Within r2SCAN+rVV10, Tl2HgZrCl6 [R3] is found to have a calculated SOC-corrected minimum direct gap of 3.19 eV.
Within r2SCAN, Ir5ZnAl4 [P4/mmm] is found to have a distance between the nearest iridium and aluminum atoms of 2.54 angstrom and a distance between the nearest iridium and zinc atoms of 2.62 angstrom.
C10H10Cl2HgN6O2 [P-1] was studied in r2SCAN+rVV10, where its average QTAIM atomic volume of Hg equals 19.6 Å3, its average QTAIM atomic volume of C equals 8.3 Å3, its average QTAIM atomic volume of O equals 16.9 Å3, its average QTAIM atomic volume of N equals 14.9 Å3, its average QTAIM atomic volume of H equals 4.5 Å3 and its average QTAIM atomic volume of Cl equals 30.0 Å3.
Within r2SCAN+rVV10, Ca3Mg2Sb4 [C2/m] is found to have a n(Sb 5s) per atom summed over filled states of 1.8, a barycentre of the filled part of the Sb 5s band referenced to the Fermi energy of -8.97 eV, a n(Sb 5p) per atom summed over filled states of 4.7 and a barycentre of the filled part of the Sb 5p band referenced to the Fermi energy of -2.07 eV.
Within r2SCAN, PtAgAu2 [P4/mmm] is found to have a CIELAB lightness of 80, an a* (CIELAB colour) of 3, a CIELAB b* (+ yellow, − blue) of 4 and a CIELAB chroma C* of 5.
Rb2Sb2OF10 [P21/c] was studied in r2SCAN, where its Pugh ratio (K/G) equals 1.86, its longitudinal wave speed cL equals 2.55 km/s, its transverse speed of sound equals 1.43 km/s, its average elastic wave velocity vm equals 1.59 km/s, its ΘD equals 184 K and its glass limit of κ_lat equals 0.46 W m⁻¹ K⁻¹.
Within r2SCAN+rVV10, Tl2Pb3HgCl8 [R3m] is found to have an average QTAIM atomic volume of Tl of 36.5 Å3, an average QTAIM atomic volume of Pb of 24.5 Å3, an average QTAIM atomic volume of Hg of 47.1 Å3 and an average QTAIM atomic volume of Cl of 34.9 Å3.
Mn(NH2)2F2 [C2/m] was studied in r2SCAN+rVV10 shifted to the HSE06 gap, where its absorption threshold for vertical transitions at α = 1 μm⁻¹ equals 3.16 eV, its calculated offset of the absorption onset above the band gap equals 0.04 eV, its absorption threshold for vertical transitions at α = 10 μm⁻¹ equals 3.18 eV, its absorption coefficient at 589 nm from direct transitions equals 0.00 per μm and its ideal solar cell efficiency for a 0.5 μm thick absorber with direct absorption only equals 3.0 %.
Y6PdBi2 [P-62m] was studied in r2SCAN+rVV10, where its n(Y 4d) per atom summed over filled states equals 2.0, its barycentre of the filled part of the Y 4d band referenced to the Fermi energy equals -1.78 eV, its n(Pd 4d) per atom summed over filled states equals 9.2, its barycentre of the filled part of the Pd 4d band referenced to the Fermi energy equals -3.54 eV, its n(Bi 6s) per atom summed over filled states equals 1.6 and its barycentre of the filled part of the Bi 6s band referenced to the Fermi energy equals -11.49 eV.
Within r2SCAN, Ti2Ag [Cmcm] is found to have a Vzz(Ag) of 2.43 ×10²¹ V/m² and a silver electric field gradient (EFG) asymmetry parameter of 0.12.
Within r2SCAN+rVV10, As5Se8 [F-43m] is found to have an absorption cross section per particle volume (C_abs/V) for a small sphere immersed in water, 400 to 700 nm of 5.9 μm²/μm³ and an absorption cross section per particle volume (C_abs/V) for a small sphere immersed in water, 700 to 1350 nm of 2.3 μm²/μm³.
Within r2SCAN shifted to the HSE06 gap, Cs2PtHgH6 [P-3m1] is found to have an absorption threshold for vertical transitions at α = 1 μm⁻¹ of 4.06 eV, a calculated offset of the absorption onset above the band gap of 0.82 eV, an absorption threshold for vertical transitions at α = 10 μm⁻¹ of 4.17 eV, an absorption coefficient at 589 nm from direct transitions of 0.00 per μm and an ideal solar cell efficiency for a 0.5 μm thick absorber with direct absorption only of 0.4 %.
MnAsO2At [P21/m] was studied in r2SCAN, where its distance between the nearest arsenic and oxygen atoms equals 1.82 angstrom, its distance between the nearest manganese and oxygen atoms equals 2.19 angstrom and its distance between the nearest manganese and astatine atoms equals 3.15 angstrom.
Ag5Cu2F12 [C2/m] was studied in r2SCAN, where its copper site moment equals 1.01 μ_B.
Ca3Co8B6 [Fmmm] was studied in r2SCAN, where its elastic constant C11 equals 337 GPa, its elastic constant C12 equals 93.1 GPa, its elastic constant C13 equals 110 GPa, its elastic constant C22 equals 273 GPa, its elastic constant C23 equals 127 GPa and its elastic constant C33 equals 356 GPa.
Within r2SCAN, SrAu2P4 [Fddd] is found to have a shear modulus G of 14.8 GPa, a Young's modulus of elasticity of 40.3 GPa, a Poisson ratio of 0.36, a mass per unit volume of 6.44 g cm⁻³, an incompressibility K of 40.5 GPa and a universal elastic anisotropy index of 5.4.
Sr2ZnAl4Si3 [P-4m2] was studied in r2SCAN, where its intensity reflection coefficient at 450 nm equals 57 %, its intensity reflection coefficient at 550 nm equals 55 %, its intensity reflection coefficient at 633 nm equals 54 % and its intensity reflection coefficient at 650 nm equals 54 %.
TaRuGa [P-62m] was studied in r2SCAN, where its elastic constant C11 equals 362 GPa, its elastic constant C12 equals 205 GPa, its elastic constant C13 equals 145 GPa, its elastic constant C33 equals 314 GPa and its elastic constant C44 equals 86.0 GPa.
FeCo5 [P-62m] was studied in r2SCAN + SOC, where its magnetocrystalline anisotropy constant equals -1.70 MJ/m³, its MAE equals -0.12 meV per magnetic atom and its spin magnetisation equals 2.06 T.
Within HSE06, CsNaPtBr6 [P312] is found to have a calculated minimum vertical gap between the valence and conduction bands of 2.93 eV, a calculated band gap with SOC of 2.85 eV and a calculated SOC-corrected minimum direct gap of 2.85 eV.
Within r2SCAN+rVV10, Y6SbAs2Se3 [C2/m] is found to have an average QTAIM atomic volume of Y of 16.0 Å3, an average QTAIM atomic volume of Sb of 38.4 Å3, an average QTAIM atomic volume of As of 33.4 Å3 and an average QTAIM atomic volume of Se of 32.7 Å3.
LaY6Al2 [C2/m] was studied in r2SCAN, where its n(La 5d) per atom summed over filled states equals 2.3, its barycentre of the filled part of the La 5d band referenced to the Fermi energy equals -1.33 eV, its n(La 4f) per atom summed over filled states equals 0.1, its barycentre of the filled part of the La 4f band referenced to the Fermi energy equals -0.85 eV, its n(Y 4d) per atom summed over filled states equals 2.0 and its barycentre of the filled part of the Y 4d band referenced to the Fermi energy equals -1.18 eV.
CuTaPS5 [P-1] was studied in r2SCAN + SOC, where its spin splitting ΔEVB equals 0.00 meV, its spin-splitting parameter α of the valence band equals 0.00 eV Å, its conduction-band spin splitting Δc equals 0.00 meV and its spin-splitting strength α in the conduction band equals 0.00 eV Å.
Within r2SCAN, Ag2PbO2 [C2/c] is found to have a bandgap pressure coefficient αP of -75.9 meV/GPa, a calculated derivative of the band gap with respect to ln V of 3.14 eV, a calculated volume deformation potential of the minimum direct band gap of 3.39 eV and an incompressibility K of 41.4 GPa.
MnRu6Ga5 [Cmmm] was studied in r2SCAN, where its E_form equals -0.34 eV/atom.
CaTcO4Br [C2/m] was studied in HSE06, where its calculated minimum vertical gap between the valence and conduction bands equals 2.83 eV and its calculated band gap with SOC equals 2.67 eV.
Within r2SCAN, hexagonal ZrO is found to have a 4d-projected local density of states at the Fermi level per eV per zirconium atom of 0.034 and a 2p-projected local density of states at the Fermi level per eV per oxygen atom of 0.008.
Within r2SCAN, LaAu3 [P63/mmc] is found to have a bulk elastic modulus of 84 GPa.
Within r2SCAN, Ca2GeSi [P21/m] is found to have a real relative permittivity (n² − k²) at 633 nm of 13 and an imaginary permittivity ε″ at 633 nm of 6.3.
Within r2SCAN, Ta5GaGe2 [I4/mcm] is found to have a real relative permittivity (n² − k²) at 633 nm of 4.1 and an imaginary permittivity ε″ at 633 nm of 20.
Within r2SCAN+U, Sr(VO)2(PO4)2·4H2O [Cc] is found to have an elastic constant C11 of 158 GPa, an elastic constant C12 of 76.8 GPa, an elastic constant C13 of 41.2 GPa, an elastic constant C22 of 157 GPa, an elastic constant C23 of 42.1 GPa and an elastic constant C33 of 109 GPa.
Si19Te8 [R3c] was studied in HSE06, where its calculated VBM–CBM gap equals 1.41 eV.